Computed values

Calculations on Zr₅Ta (Cm, No. 8) with r2SCAN yield a stiffness matrix element C44 of 46.8 GPa, a stiffness matrix element C55 of 37.2 GPa, a stiffness matrix element C66 of 39.1 GPa, a stiffness matrix element C15 of -2.9 GPa, a stiffness matrix element C25 of -5.9 GPa and a stiffness matrix element C35 of -0.6 GPa.